Simulation summary

We ran DFT (PBEsol) on a sheet of BiAsSe2Te (remark: doubtful) and found that its ionization energy is 5.8 eV.
When a two-dimensional structure of BiSbS$_3$ (biaxial strain ε$_∥$ = +6%) is calculated with HSE06@PBE (remark: doubtful), the ionization energy is 6.7 eV.
We ran HSE06@PBE on a two-dimensional structure of PtZrSSe$_3$ (remark: doubtful) and found that its ionization energy is 5.8 eV.
We ran DFT (PBE) on a two-dimensional structure of SnCdSe$_2$ (+1.5% uniaxial strain along the shortest lattice vector) (remark: doubtful) and found that its ionization energy is 5.5 eV.
When a two-dimensional structure of Ba$_3$SnO$_4$ (uniaxially strained by +2% along a shortest lattice vector, transverse dimensions unchanged) is calculated with HSE06@PBE (remark: doubtful), the ionization energy is 4.2 eV.
When a two-dimensional structure of ordered PdTe$_{0.5}$Se$_{0.5}$S (biaxial strain ε$_∥$ = +2%) is calculated with PBE0@PBE (remark: doubtful), the ionization energy is 6.3 eV.
We ran r2SCAN+rVV10 on a two-dimensional structure of WSeTe and found that its ionization energy is 5.0 eV.
When a two-dimensional structure of GeSb$_2$Te$_4$ (GST-124) is calculated with DFT (PBEsol) (remark: doubtful), the ionization energy is 5.0 eV.
When a sheet of BiSbN2F2 is calculated with PBE+D3(BJ), the ionization energy is 6.3 eV.
When a two-dimensional structure of SnPtS$_2$Se$_2$ is calculated with DFT (PBE), the ionization energy is 5.4 eV.
When a sheet of GeBi2Te4 is calculated with DFT (PBE), the ionization energy is 5.1 eV.
We ran DFT (r2SCAN) on a two-dimensional structure of ScGe$_2$SbS$_5$ (-1% uniaxial strain along the shortest lattice vector) (remark: doubtful) and found that its ionization energy is 6.6 eV.